First-principles data

At the r²SCAN+D4 level, a (021) slab of AsS (Pbcn, No. 60) (remark: may be polar) shows a surface formation energy of 0.3 J m-2.

According to HSE, Mg₄HgS₅ (I4/m, No. 87) has a calculated bandgap of 1.5 eV.

According to RPBE, BaPtSn₃ (I4mm, No. 107) has an Ead of H using RPBE of 0.01 eV and a ΔE_H* − ΔE_OH* from RPBE of 0.28 eV.

At the r²SCAN+rVV10 level, Sr₂CaZr₃O₉ (P4/mmm, No. 123) shows a net magnetization of 0.0 Bohr magnetons per atom.

At the r²SCAN level, Ti₃InN (P4/mmm, No. 123) (spin-restricted) shows a mean atomic volume of 15 Å^3/atom.

At the r²SCAN level, a (110) slab of inverse trirutile Cr₂WO₆ shows an ionization energy of 6.5 eV.

According to r²SCAN+rVV10, a (110) slab of stannite-type Cu₂ZnSnSe₄ has a surface formation energy of 0.6 J m-2.

According to r²SCAN+D4, As8Se3 (R-3m) has a shear modulus μ of 23 GPa and a Young's modulus E of 57 GPa.

According to r²SCAN, the (211) surface of ScRh3 (Pm-3m) has a surface formation energy of 2.3 J m-2.

According to r²SCAN, interstitial B in beta′-Gd₂Mo₃O₁₂ has an interstitial boron binding energy of -0.78 eV, a ΔV_rel(B_i) of 13.7 Å³ and a ΔM_tot of the cell on adding one B atom of 1 μ_B.

At the r²SCAN level, the (114) surface of Pt7CdGe2 (I4/mmm) shows a surface formation energy of 1.4 J m-2.

At the r²SCAN level, a (101̄3) slab of Zr₂CoCuSn₂ (P3m1, No. 156) shows a surface formation energy of 1.7 J m-2.